First-principles data

rock-salt ZrC in Fm-3m, Br substituting for C, 1 in 16 / HSE06 / energy of substitution 1.62 eV
SrCu2SnSb2 in P-3m1, #164, P_Sb, on 1 of 8 sublattice sites / AM05 (remark: doubtful: it includes the strain energy of another functional's geometry) / energy of substitution -0.31 eV
Sr3SiO5 in P4/ncc, #130, Se_O (5-fold site), on 1 of 20 sublattice sites / HSE06 / energy of substitution 2.79 eV
In6GaTe4Se3 in Cm, #8, P_Se (site 3 of 3), on 1 of 9 sublattice sites / HSE06 / energy of substitution 0.82 eV
InGa4As3Sb2 in R3m, #160, Pb_Ga (next to 3 As and 1 Sb), on 1 of 12 sublattice sites / r2SCAN / energy of substitution 1.10 eV
ZrRh3Zn2 in P-3m1, #164, substitutional vanadium impurity at the Zr site, on 1 of 6 sublattice sites / r2SCAN / energy of substitution 1.21 eV
Co4Ga3Ge in P4/mmm, #123, Ni_Co (8-fold site), on 1 of 16 sublattice sites / r2SCAN (remark: doubtful) / energy of substitution -0.45 eV
NiAs-type PtSn in P6_3/mmc, #194, Si_Pt, on 1 of 16 sublattice sites / LDA (remark: doubtful: it includes the strain energy of another functional's geometry) / energy of substitution 1.94 eV
Hf2Ti3C4 in C2/m, #12, O_C (next to 1 Hf and 5 Ti), on 1 of 12 sublattice sites / r²SCAN+D3(BJ) (remark: doubtful: it includes the strain energy of another functional's geometry) / energy of substitution -3.91 eV
ordered Cd0.5Hg0.5Te in Pm, #6, In_Hg (site 1 of 3), on 1 of 6 sublattice sites / SevenNet-0+D3(BJ) (machine-learned potential) / energy of substitution -0.40 eV
Hf3Ta2S3Se7 in P3m1, #156, As_S (site 2 of 3), on 1 of 9 sublattice sites / r²SCAN+D3(BJ) / energy of substitution 2.69 eV
Nb13Rh3 in Amm2, Pd substituting for Rh (next to 11 Nb and 3 Rh), 1 in 6 / r2SCAN / energy of substitution 0.52 eV